DFT results

Within optB86b-vdW, triclinic In2 O16 Rb2 Te6 in No. 2 is found to have a lattice parameter along the a axis of 5.785 Å, a unit-cell edge length b of 7.587 Å, a unit-cell edge length c of 11.110 Å, a lattice angle α of 79.91 degrees, an interaxial angle β of 89.29 degrees and an angle between the a and b axes of 69.71 degrees.